- N6Nb5 (P6_3/mcm): r²SCAN stiffness coefficient c11 509 GPa, stiffness coefficient c12 190 GPa, stiffness coefficient c13 163 GPa, stiffness coefficient c33 544 GPa, stiffness coefficient c44 158 GPa
- Hf2In (P6_3/mmc): r²SCAN resistivity × MFP, worst axis 18.6 ×10⁻¹⁶ Ω m²
- Cl8LiNaTl2 (I-4): r2SCAN+rVV10 shifted to the HSE06 gap ordinary refractive index at 589 nm 2.03, index of refraction along c at a wavelength of 589 nm 1.93
- AuLa3Se7Si (P6_3): r2SCAN+rVV10 electron effective mass 0.91 mₑ